Simulation summary

Calculations on orthorhombic NbVSiGe (space group Pmm2, #25) with AM05 yield a mean atomic volume of 15 Å3/atom.

Calculations on orthorhombic Al4AuPt5Ca2 (space group Cmmm, #65) (+1.5% uniaxial strain along [001]) with optB88-vdW (remark: doubtful) yield a density of states within about 0.4 eV of the Fermi energy of 0.325 states/eV per atom and a strain energy Es of 2.637 meV per atom.

With DFT (r2SCAN), we obtain for tetragonal Mo2Nb3 (space group I4/mmm, #139) a ρ(300 K) of 7 micro-ohm cm.

Calculations on tetragonal Pt2HfSi2 (space group I4/mmm, #139) with hybrid DFT (HSE06) yield a lowest optical-branch frequency at the BZ center (negative for an imaginary mode) of -69.79 1/cm.

With PBEsol on HSE06 bands + SOC, we obtain for trigonal ZnCdS2 (space group P3m1, #156) (-1% biaxial strain in the (0001) plane) an electron mobility averaged over all directions at 300 K of 392.0 cm2/V·s, an average in-plane electron mobility at 300 K (strain plane) of 371.9 cm2/V·s, an out-of-plane electron mobility at 300 K under in-plane strain of 432.1 cm2/V·s, a hole mobility μh at 300 K (averaged over directions) of 26.98 cm2/V·s, a μp (∥ strained plane, avg., 300 K) of 30.60 cm2/V·s and a μh (300 K, perpendicular to the strained plane) of 19.75 cm2/V·s.

With DFT (r2SCAN), we obtain for rhombohedral HfMgF6 (space group R-3, #148) an E_f of -4.0 eV/atom.

With DFT (r2SCAN), we obtain for monoclinic GaScN2 (space group P2/m, #10) a mean atomic volume of 10 Å3/atom.

With SOGGA, we obtain for orthorhombic TaV2HfC4 (space group Pmm2, #25) a density of states within about 0.2 eV of the Fermi energy of 0.408 states/eV per atom.